DFT results

Q: What does DFT (LDA) give for B2 S1 Ta3 (P63/mmc)?
A: The formation energy from the elements is -0.85 eV atom⁻¹.

Task: estimate the DFT-PBEsol result for Ti4AlGe (I422).
Answer: bulk modulus 126 GPa

Task: estimate the DFT (LDA) result for C4 Hf2 Si1 Ti1 (P3m1).
Answer: hole effective mass (harmonic mean over directions) 3.114 m₀

Q: What does DFT-r2SCAN give for Au1 In1 Pd1 (F-43m)?
A: The DOS near EF (about ±0.4 eV) is 0.426 states/eV per atom and the largest normal-mode wavenumber at the simulation cell's Brillouin-zone center is 166.9 cm-1.

Q: What does r2SCAN+rVV10 give for Ba2SbAsO6 (Fm-3m)?
A: The CBM effective mass is 0.26 m₀.

Task: estimate the BLYP result for C1 Nb2 Sb1 (P63/mmc) (constrained to the Hf2CSb lattice).
Answer: DOS near EF (about ±0.2 eV) 0.784 states/eV per atom

Q: What does HSEsol give for C1 Ge4 Sn1 (P3m1)?
A: The DOS near EF (about ±0.2 eV) is 0.143 states/eV per atom.

Q: What does r2SCAN+D3(BJ) give for S6 Sn1 Ti1 Zr1 (Cm) (ε_biax = +1.6% in the (001) plane)?
A: The a is 13.40 angstrom, the b-axis length is 3.639 angstrom, the unit-cell edge length c is 8.583 angstrom, the crystal density is 3.710 g cm⁻³, the average distance from each atom to its closest neighbor is 2.478 angstrom and the distance from tin to the closest atom in its first coordination shell is 2.541 angstrom.

Task: estimate the PET-OMAD-S (machine-learned potential) result for Cu2 In2 S2 Se3 Zn1 (Cm).
Answer: bulk modulus 65 GPa

Q: What does LAK give for Al1 Hf1 In2 (I-4m2)?
A: The atomic volume is 21.3 Å^3/atom.

Task: estimate the r2SCAN+SOC result for Cr1 Mo3 Ru2 (R-3m).
Answer: atomic volume 14.6 Å^3/atom

Task: estimate the DFT-PBEsol result for Au1 Cu4 Sc1 (F-43m).
Answer: lowest zone-center optical phonon frequency (negative if imaginary) 98.37 cm-1

Q: What does rVV10 give for Hf2 S6 Sn1 (C2/m)?
A: The hole effective mass (harmonic mean over directions) is 0.615 m₀, the arithmetic mean of the Voigt and Reuss shear moduli is 21.32 GPa, the Hill-averaged Young's modulus is 53.67 GPa and the νH is 0.259.

Task: estimate the HSE06+D3(BJ) result for VO2 (P63mc).
Answer: magnetization M 0.33 μB/atom

Task: estimate the SevenNet-0 (machine-learned potential) result for Co1 Pd1 V6 (Pm-3).
Answer: bulk modulus 194 GPa

Q: What does DFT-HSE06 give for Cd1 O2 Rb2 (Ibam)?
A: The calculated energy gap is 2.61 eV.